compound & symmetry & case & functional & remark & surface energy γ (at mid-range chemical potentials) [J/m²] \\
\hline
(112)-oriented MoSi$_2$ surface & I4/mmm, #139 & outer planes as cut: Si/Si/Mo/Si at depths of 0.0/0.7/1.3/2.0 Å, axes: 3.2 × 3.2 × 7.9 Å & optB88-vdW//rev-vdW-DF2 & not checked against measurements & 2.09 \\